{"compound": "Zn-on-Si substitutional defect near the amorphous SiO₂/amorphous InGaZnO₄ heterointerface", "system": "1.1 Å into the amorphous SiO2 from interface 1, at a site bonded to 4 O", "method": "r²SCAN", "remark": "one site in one model; a metastable level in HSE06; includes a wider rearrangement of the stack; involves a charge at which the stack's own anions bond to each other; not converged with the cell's size; the same calculation in HSE06 missed its lab check", "trap energy ET − EV for the 0/-1 transition, with respect to the a-InGaZnO₄ valence band [eV]": 0.06}